1. H2S adsorbed on fluorinated monoclinic ZrO2(001), with 7.5 bridging F per nm², coverage 0.93 per nm², intact: r2SCAN+rVV10 shortest interfacial S-Zr bond, adsorbate S to substrate Zr 2.83 Å, minimum H-bond length, adsorbate S-H···O (H···acceptor distance) 2.03 Å, largest change in d(S–H) from the free to the adsorbed molecule 0.017 Å